| Formula | Symmetry | System | Theory | Volume [Å³/atom] |
|---|---|---|---|---|
| GeSi7 | Pmm2 | +3% uniaxial strain along [001] | GFN1-xTB (tight binding) | 23 |
| MgAl3 | Fmmm | - | TM | 17 |
| Co3Si | P63/mmc | +2% biaxial strain in the (10-10) plane | TM | 10 |
| rhombohedral Hf2AlNaO6 | R3 | - | r²SCAN | 11 |
| hexagonal ZnPbSe2 | P63mc | - | r²SCAN | 30 |
| NbW3S2Se6 | P3m1 | - | HSE06+D3(BJ) | 19 |
| cubic Na2RbAs | Fm-3m | - | r²SCAN | 26 |
| cubic AlAgPdHf | F-43m | under 10 GPa | GGA-PBEsol | 16 |